Simulation summary

## the aqueous cleavage of the In-P bond of In(OH)2(H2O)-PH2 (a cluster model of InP) by OH⁻, 1 further explicit water, etchant at 1 mol/L, hydrolysis
ωB97M-V/SMD//B3LYP-D4 results
remark: this method missed its lab check; the metal has fewer neighbors than in many solids, so may react far more easily than its film; the metal may hold too few waters; with so few waters the barrier may be far off; ωB97M-V's barriers on metals are below measured ones
gas-phase ΔE_el part of the activation Gibbs energy at 25 °C: 160.4 kJ/mol
implicit solvation term in ΔG‡ (25 °C): -43.7 kJ/mol
zero-point vibrational energy (ZPVE) contribution to the Gibbs energy of activation at 25 °C: -9.0 kJ/mol
thermal enthalpy contribution to the Gibbs free energy of activation at 25 °C: 3.0 kJ/mol
entropy correction (-TΔS) to the Gibbs activation energy at 25 °C: -6.3 kJ/mol

## B–N bond rupture of B(NH2)2–NHB(NH2)2, a boron nitride cluster model, by water-solvated HF2⁻, 3 further explicit waters, etchant at 1 mol/L, associative path
ωB97M-V/SMD//B3LYP-D4 results
remark: this method missed its lab check
gas-phase ΔE_el part of the activation Gibbs energy at 25 °C: 14.1 kJ/mol
implicit solvation term in ΔG‡ (25 °C): -30.2 kJ/mol
zero-point vibrational energy (ZPVE) contribution to the Gibbs energy of activation at 25 °C: 20.0 kJ/mol
thermal enthalpy contribution to the Gibbs free energy of activation at 25 °C: -1.7 kJ/mol
entropy correction (-TΔS) to the Gibbs activation energy at 25 °C: 56.5 kJ/mol

## aqueous cleavage of the Si-O bond of Si(OH)F2-OH by HO2⁻ (keeping its O-O bond), 3 further explicit waters, etchant at 1 mol/L, associative path
ωB97M-V/SMD//B3LYP-D4 results
remark: this method missed its lab check
gas-phase ΔE_el part of the activation Gibbs energy at 25 °C: 102.1 kJ/mol
implicit solvation term in ΔG‡ (25 °C): -1.5 kJ/mol
zero-point vibrational energy (ZPVE) contribution to the Gibbs energy of activation at 25 °C: -10.1 kJ/mol
thermal enthalpy contribution to the Gibbs free energy of activation at 25 °C: 0.5 kJ/mol
entropy correction (-TΔS) to the Gibbs activation energy at 25 °C: 0.2 kJ/mol

## acid-mediated hydrolysis of the silicon–chlorine bond by aqueous H3O⁺ on a halogen-etched silicon surface modeled as a Si(SiH3)3–Cl cluster, 4 further explicit waters, etchant at 1 mol/L, associative path
ωB97M-V/SMD//B3LYP-D4 results
remark: this method missed its lab check; probably too high, as the hydronium must stay beside the bond
gas-phase ΔE_el part of the activation Gibbs energy at 25 °C: 98.0 kJ/mol
implicit solvation term in ΔG‡ (25 °C): -107.8 kJ/mol
zero-point vibrational energy (ZPVE) contribution to the Gibbs energy of activation at 25 °C: 1.6 kJ/mol
thermal enthalpy contribution to the Gibbs free energy of activation at 25 °C: -4.2 kJ/mol
entropy correction (-TΔS) to the Gibbs activation energy at 25 °C: 63.3 kJ/mol